Computed values

Zr2Ti3Ge4 (010) (P21/c, monoclinic) (10.3 Å film) was studied in HSEsol, where its density of states within about 0.2 eV of the Fermi level equals 0.496 states/eV per atom.